Computed values

Calculations on an O atom (bonded to 1 In and 3 Zn at 1.96 to 2.13 Å) in amorphous In-Zn-O with In:Zn = 1:2 (no defects, quench #7) with HSE06 on r2SCAN geometries (remark: such values missed their lab check; a learned potential made the glass) yield a ¹⁷O C_Q of 4.84 MHz.
Calculations on an O atom (bonded to 2 In and 2 Ga; to 2 In and 1 Ga without the defect; 3.02 Å from the defect) at an O vacancy (charge +2; the missing O was bonded to 1 In and 2 Ga; nearest metals Ga at 2.1 Å, Ga at 2.2 Å, In at 2.9 Å, In at 3.3 Å and Ga at 3.4 Å) in amorphous In-Ga-O with In:Ga = 1:2 with DFT-r2SCAN (remark: such values missed their lab check; a learned potential made the glass) yield a ¹⁷O C_Q of 1.89 MHz and an EFG asymmetry parameter η of 0.79.
With HSE06 on r2SCAN geometries, we obtain for an O atom (bonded to 2 In and 2 Zn; 3.36 Å from the defect) at an O vacancy holding one H (charge +1; as H on metal; the missing O was bonded to 1 Ga and 2 Zn; nearest metals Ga at 1.8 Å, Zn at 1.9 Å, Zn at 2.1 Å, Zn at 2.9 Å and Ga at 3.3 Å) in amorphous 2:1:3 indium-gallium-zinc oxide (remark: such values missed their lab check; a learned potential made the glass) a ¹⁷O C_Q of 1.91 MHz.
With LAK on r2SCAN geometries, we obtain for an O atom (bonded to 2 In and 1 Ga; 2.67 Å from the defect) at an O vacancy holding two H (charge 0; as two H on metals; the missing O was bonded to 1 In and 2 Ga; nearest metals Ga at 1.6 Å, Ga at 2.1 Å, In at 2.4 Å, Ga at 3.2 Å and Ga at 3.6 Å) in amorphous In-Ga-O with In:Ga = 1:5 (remark: such values missed their lab check; a learned potential made the glass) a ¹⁷O C_Q of 5.44 MHz.
With LAK on r2SCAN geometries, we obtain for an O atom (bonded to 3 In and 1 Zn; 3.00 Å from the defect) at an O vacancy (charge +2; the missing O was bonded to 3 In and 1 Zn; nearest metals In at 2.2 Å, In at 2.4 Å, Zn at 2.7 Å, In at 2.7 Å and Zn at 2.9 Å) in amorphous 3:1:1 indium-gallium-zinc oxide (remark: such values missed their lab check; a learned potential made the glass) a ¹⁷O C_Q of 2.79 MHz.
With LAK on r2SCAN geometries, we obtain for an O atom (of a hydroxyl; neighbours In at 2.23 Å (which has 6 O), In at 2.26 Å (5 O); H at 0.971 Å; 0.97 Å from the defect) at interstitial H (charge +1; as a hydroxyl; nearest metals In at 2.6 Å, In at 2.6 Å, In at 2.8 Å, Ga at 2.8 Å and Ga at 3.0 Å) in amorphous In-Ga oxide (In:Ga = 2:1) (remark: such values missed their lab check; a learned potential made the glass; the sign means little, as η is near 1) a ¹⁷O C_Q of 6.72 MHz and an EFG asymmetry parameter η of 0.90.
Calculations on an O atom (bonded to 2 In and 2 Zn at 1.96 to 2.24 Å) in amorphous In-Zn oxide (In:Zn = 1:1) (defect-free, quenched sample 7) with HSE06 on r2SCAN geometries (remark: such values missed their lab check; a learned potential made the glass) yield a ¹⁷O C_Q of -3.07 MHz.
Calculations on an O atom (bonded to 2 In and 2 Zn; 3.09 Å from the defect) at interstitial H (charge +1; as a hydroxyl; nearest metals Zn at 2.4 Å, In at 2.5 Å, Zn at 2.5 Å, In at 2.6 Å and Zn at 3.0 Å) in amorphous In-Zn-O with In:Zn = 1:3 with HSE06 on r2SCAN geometries (remark: such values missed their lab check; a learned potential made the glass) yield a ¹⁷O C_Q of 2.74 MHz.
With LAK on r2SCAN geometries, we obtain for an O atom (bonded to 2 Ga and 2 Zn; 2.82 Å from the defect) at interstitial H (charge -1; as a hydroxyl; nearest metals Ga at 2.4 Å, Zn at 2.5 Å, Zn at 2.5 Å, Ga at 2.6 Å and Ga at 2.7 Å) in amorphous Ga-Zn oxide (Ga:Zn = 5:1) (remark: such values missed their lab check; a learned potential made the glass; metals trap two of the electrons; includes a lasting rearrangement of the glass; the sign means little, as η is near 1) a ¹⁷O C_Q of 2.86 MHz.
Calculations on an O atom (bonded to 2 In and 1 Ga; 3.78 Å from the defect) at an O vacancy with one H 2.9 Å away (charge -1; as H on metal; the missing O was bonded to 3 In and 1 Zn; the metals nearest to the vacant site are In at 1.9 Å, In at 2.1 Å, Zn at 2.2 Å, In at 2.2 Å and In at 3.6 Å) in amorphous 4:1:1 indium-gallium-zinc oxide with DFT-r2SCAN (remark: such values missed their lab check; a learned potential made the glass; it may ionize in a larger cell; metals trap two of the electrons, and in HSE06 such forms are almost never as stable as charge +1) yield a ¹⁷O C_Q of 3.25 MHz and an EFG asymmetry parameter η of 0.63.
With HSE06 on r2SCAN geometries, we obtain for an O atom (neighbours Zn at 1.93 Å (which has 4 O), Zn at 2.10 Å (4 O), In at 2.13 Å (5 O), In at 2.42 Å (4 O); 3.05 Å from the defect) at an O vacancy with one H 2.5 Å away (charge -1; as H on metal; the missing O was bonded to 2 In and 2 Zn; the metals nearest to the vacant site are In at 1.6 Å, In at 1.9 Å, In at 2.5 Å, Zn at 2.5 Å and Zn at 2.8 Å) in amorphous 5:1:6 indium-gallium-zinc oxide (remark: such values missed their lab check; a learned potential made the glass; it may ionize in a larger cell; metals trap two of the electrons, and in HSE06 such forms are almost never as stable as charge +1; includes a lasting rearrangement of the glass) a ¹⁷O C_Q of -2.61 MHz and an EFG asymmetry parameter η of 0.69.
With DFT-r2SCAN, we obtain for an O atom (bonded to 3 In and 1 Ga; 3.62 Å from the defect) at interstitial H (charge -1; as a hydroxyl; nearest metals In at 2.5 Å, In at 2.5 Å, In at 2.6 Å, In at 2.8 Å and In at 3.2 Å) in amorphous In-Ga-O with In:Ga = 3:1 (remark: such values missed their lab check; a learned potential made the glass; metals trap two of the electrons, and in HSE06 such forms are almost never as stable as charge +1; includes a lasting rearrangement of the glass; the sign means little, as η is near 1) a ¹⁷O C_Q of -2.31 MHz and an EFG asymmetry parameter η of 0.99.
Calculations on an O atom (bonded to 4 Zn; 3.29 Å from the defect) at an O vacancy with one H 3.5 Å away (charge -1; as H on metal; the missing O was bonded to 1 In and 3 Zn; the metals nearest to the vacant site are In at 1.6 Å, Zn at 1.9 Å, Zn at 2.6 Å, Zn at 2.6 Å and Zn at 3.0 Å) in amorphous In-Zn oxide (In:Zn = 1:5) with HSE06 on r2SCAN geometries (remark: such values missed their lab check; a learned potential made the glass; metals trap two of the electrons, and in HSE06 such forms are almost never as stable as charge +1; includes a lasting rearrangement of the glass) yield a ¹⁷O C_Q of 1.52 MHz.
Calculations on an O atom (bonded to 1 In, 1 Ga and 2 Zn; 3.30 Å from the defect) at interstitial H (charge +1; as a hydroxyl; nearest metals Ga at 2.3 Å, In at 2.6 Å, In at 2.8 Å, Ga at 3.1 Å and In at 3.2 Å) in amorphous In-Ga-Zn oxide (In:Ga:Zn = 2:1:1) with DFT-r2SCAN (remark: such values missed their lab check; a learned potential made the glass; includes a lasting rearrangement of the glass; the sign means little, as η is near 1) yield a ¹⁷O C_Q of -4.17 MHz and an EFG asymmetry parameter η of 0.95.
Calculations on an O atom (bonded to 2 In and 1 Ga; 3.22 Å from the defect) at an O vacancy (charge 0; the missing O was bonded to 2 In and 1 Ga; nearest metals Ga at 1.6 Å, In at 2.0 Å, In at 2.3 Å, In at 3.6 Å and In at 3.7 Å) in amorphous In-Ga-O with In:Ga = 1:1 with DFT-r2SCAN (remark: such values missed their lab check; a learned potential made the glass) yield a ¹⁷O C_Q of 3.92 MHz and an EFG asymmetry parameter η of 0.71.
With DFT-r2SCAN, we obtain for an O atom (bonded to 3 In and 1 Zn; 2.95 Å from the defect) at interstitial H (charge -1; as a hydroxyl; nearest metals Zn at 2.2 Å, In at 2.3 Å, In at 2.6 Å, In at 2.8 Å and In at 3.4 Å) in amorphous In-Zn oxide (In:Zn = 5:1) (remark: such values missed their lab check; a learned potential made the glass; it may ionize in a larger cell; metals trap two of the electrons, and in HSE06 such forms are almost never as stable as charge +1) a ¹⁷O C_Q of -2.32 MHz and an EFG asymmetry parameter η of 0.63.
Calculations on an O atom (bonded to 2 In, 1 Ga and 1 Zn; 3.21 Å from the defect) at an O vacancy holding one H (charge +1; as H on metal; the missing O was bonded to 2 In and 1 Ga; nearest metals Ga at 1.7 Å, In at 2.2 Å, In at 2.3 Å, Ga at 3.0 Å and Zn at 3.1 Å) in low-density amorphous InGaZnO4 (4.75 g/cm³) with DFT-r2SCAN (remark: such values missed their lab check; a learned potential made the glass) yield a ¹⁷O C_Q of 4.45 MHz and an EFG asymmetry parameter η of 0.17.
With HSE06 on r2SCAN geometries, we obtain for an O atom (bonded to 3 Ga at 1.87 to 1.88 Å) in amorphous Ga-Zn-O with Ga:Zn = 2:1 (no defects, quench #3) (remark: such values missed their lab check; a learned potential made the glass) a ¹⁷O C_Q of 5.42 MHz.
Calculations on an O atom (bonded to 2 In and 1 Ga; 3.17 Å from the defect) at an O vacancy (charge +2; the missing O was bonded to 1 In and 2 Ga; nearest metals Ga at 2.2 Å, In at 2.2 Å, Ga at 2.8 Å, Zn at 3.0 Å and In at 3.1 Å) in amorphous 2:3:1 indium-gallium-zinc oxide with LAK on r2SCAN geometries (remark: such values missed their lab check; a learned potential made the glass) yield a ¹⁷O C_Q of 4.77 MHz.
Calculations on an O atom (bonded to 2 Ga and 1 Zn; 2.72 Å from the defect) at an O vacancy holding one H (charge -1; as H on metal; the missing O was bonded to 2 Ga and 1 Zn; nearest metals Ga at 1.7 Å, Zn at 1.9 Å, Ga at 2.5 Å, Zn at 3.2 Å and Ga at 3.3 Å) in amorphous In-Ga-Zn oxide (In:Ga:Zn = 1:3:6) with HSE06 on r2SCAN geometries (remark: such values missed their lab check; a learned potential made the glass; it may ionize in a larger cell; metals trap two of the electrons, and in HSE06 such forms are almost never as stable as charge +1) yield a ¹⁷O C_Q of 5.74 MHz.
With DFT-r2SCAN, we obtain for an O atom (bonded to 3 In; 2.61 Å from the defect) at an O vacancy with one H 2.5 Å away (charge -1; as H on metal; the missing O was bonded to 3 In and 1 Ga; the metals nearest to the vacant site are Ga at 1.6 Å, In at 2.1 Å, In at 2.2 Å, In at 2.4 Å and In at 3.6 Å) in amorphous 10:1:1 indium-gallium-zinc oxide (remark: such values missed their lab check; a learned potential made the glass; the structure isn't a minimum in HSE06; metals trap two of the electrons, and in HSE06 such forms are almost never as stable as charge +1) a ¹⁷O C_Q of 5.89 MHz and an EFG asymmetry parameter η of 0.20.
Calculations on an O atom (bonded to 2 In and 1 Zn at 1.89 to 2.16 Å) in amorphous In-Zn-O with In:Zn = 2:1 (no defects, quench #4) with DFT-r2SCAN (remark: such values missed their lab check; a learned potential made the glass) yield a ¹⁷O C_Q of 3.42 MHz and an EFG asymmetry parameter η of 0.27.
With LAK on r2SCAN geometries, we obtain for an O atom (bonded to 1 In and 2 Ga; 2.68 Å from the defect) at an O vacancy (charge 0; the missing O was bonded to 3 Ga; nearest metals Ga at 1.5 Å, Ga at 1.6 Å, Ga at 2.6 Å, Ga at 3.5 Å and Zn at 3.5 Å) in amorphous 1:4:1 indium-gallium-zinc oxide (remark: such values missed their lab check; a learned potential made the glass) a ¹⁷O C_Q of 4.03 MHz.
Calculations on an O atom (bonded to 3 Ga; 3.54 Å from the defect) at an O vacancy with one H 3.0 Å away (charge -1; as H on metal; the missing O was bonded to 3 Ga; the metals nearest to the vacant site are Ga at 1.5 Å, Ga at 1.8 Å, Ga at 2.3 Å, Ga at 3.2 Å and Ga at 3.5 Å) in amorphous Ga2O3 with LAK on r2SCAN geometries (remark: such values missed their lab check; a learned potential made the glass; metals trap two of the electrons) yield a ¹⁷O C_Q of 5.23 MHz.